Simulation summary

Task: estimate the DFT-r2SCAN result for Si on Ga's site with added H near the interface of Al2SiO5 on GaN(0001) (Ga-face GaN(0001)/Al2SiO5, interface no. 1, 3.5 Å on the GaN side) (remark: one site in one model; the passivant doesn't stay bonded at the defect; not checked against measurements).
Answer: energy gained by binding H, relative to interstitial H 5.1 Å into GaN, for EF at the GaN valence-band edge -0.17 eV and energy gained by moving H from an interstitial site 5.1 Å into GaN to the bound site, EF at the gap centre of GaN -0.17 eV